## Ru2ScGeP (I4mm)
TM results
formation energy: -0.81 eV per atom